Calculated properties

## Y2RuInC (P4/mmm, tetragonal)
DFT-r2SCAN results
small-sphere absorption in water over the 400–700 nm range: 14 μm²/μm³
small-sphere absorption in water over the 700–1350 nm range: 6.8 μm²/μm³

## BaSO3 (P21/m)
DFT-r2SCAN results
main component Vzz of the EFG tensor at Ba: -5.38 ×10²¹ V/m²
asymmetry parameter of the electric field gradient at Ba: 0.25
Ba quadrupolar coupling magnitude: 30.7 MHz
position of the highest-frequency peak in the barium NQR spectrum: 15.5 MHz
main component Vzz of the EFG tensor at S: -20.0 ×10²¹ V/m²
asymmetry parameter of the electric field gradient at S: 0.01

## C8H16HgN6S2 (C2/c, monoclinic)
r2SCAN+rVV10 results
valence-band hole effective mass at an angle of 12° to the reciprocal axis c*: 6.2 mₑ
hole effective mass along [010]: 12 mₑ
hole effective mass mh* at 12° from [100]: 29 mₑ

## CH4AgClN2S (Pbca)
r2SCAN+rVV10 shifted to the HSE06 gap results
long-wavelength index of refraction: 1.93
electronic part of the relative permittivity (εel): 3.73
refractive index at a wavelength of 589 nm: 1.99
long-wavelength refractive-index anisotropy: 0.188
optical birefringence at 589 nm: 0.210
Abbe value: 23